rev-vdW-DF2 gives ordered Mg0.5Zn0.5Cl2 [I-4, no. 82] a formation energy of -1.6 eV/atom.
DFT (r2SCAN) predicts that PdGeS3 [Cmmm] has a formation energy of -0.4 eV/atom.
r2SCAN+rVV10 predicts that AtBi2IS2 [Pmm2, no. 25] has a formation energy of -0.4 eV/atom.
r2SCAN+rVV10 gives AcKPo2 [P-3m1, no. 164] a formation energy of -1.5 eV/atom.
DFT (r2SCAN) predicts that Ca2NiO6Ti [C2/m, no. 12] has a formation energy of -2.6 eV/atom.
r2SCAN+rVV10 predicts that NdRh3B2 [P6/mmm] has a formation energy of -0.7 eV/atom.
DFT (r2SCAN) predicts that LuMgPd2 [P4/mmm, no. 123] has a formation energy of -0.8 eV/atom.
Experiment gives GeTe (R3m) a formation enthalpy of -33.5 kJ/mol. DFT (r2SCAN) gives alpha-GeTe [R3m] a formation energy of 0.0 eV/atom.
r2SCAN+rVV10 gives Ca7Ga4Zn4 [P-43m, no. 215] a formation energy of -0.3 eV/atom.
DFT (r2SCAN) gives NiCuZn [I4mm] a formation energy of -0.1 eV/atom.
r2SCAN+rVV10 gives BiClO5Te2 [P4/mmm, no. 123] a formation energy of -1.1 eV/atom.
DFT (PBEsol) predicts that AsSeSn2 [R-3m, no. 166] has a formation energy of -0.2 eV/atom.